When Sr$_{4}$Ni$_{4}$SbAs$_{3}$N$_{2}$ [P1, triclinic] is calculated with DFT-HSE06 (remark: doubtful: it includes the strain energy of another functional's geometry), the energy of mixing from Sr2Ni2As2N and Sr2Ni2Sb2N in the C2/m structure is 10.32 meV/atom.